Calculated properties

Task: estimate the PBEsol on HSE06 bands with spin–orbit coupling result for antifluorite lithium selenide (Fm-3m, cubic).
Answer: electron mobility at 300 K (mean over directions) 120.3 cm²/(V s) and hole mobility at 300 K (mean over directions) 28.89 cm²/(V s)